First-principles data

C14 SrMg2 in P63/mmc by DFT-PBEsol -> density 2.477 g/cm³, mean distance to the nearest neighbour 3.321 Å, mean distance from the Sr site to its 16 nearest neighbours 3.776 Å
dhcp Ag, relaxed from P63/mmc by MS2 (remark: doubtful) -> mean Fermi velocity 13.53 10⁵ m/s
GaAs, +1.5% shear, axes [110] and [001] by mBJ+SOC -> hole mass (harmonic mean over directions) 0.178 m_e; vs observed: unstrained GaAs (zincblende, F-43m): hole mass = 0.48 m_e (298 K)
RbBiS2 in R-3m by DFT-PBEsol (remark: doubtful) -> lattice thermal conductivity along the c axis at 300 K 1.491 W/(m K)